Calculations on Nb₂LiKO₆ (#155) with SevenNet-0 (machine-learned potential) (remark: without LO-TO splitting) yield an ω_max(Γ) of 861 cm⁻¹.